Calculated properties

Q: What does r2SCAN give for the neutral germanium self-interstitial in Ge3In2N8Zn3 (Cmm2, orthorhombic) (simulation box of 32 atoms)?
A: The density of states within about 0.4 eV of the Fermi energy is 0.124 states/eV per atom.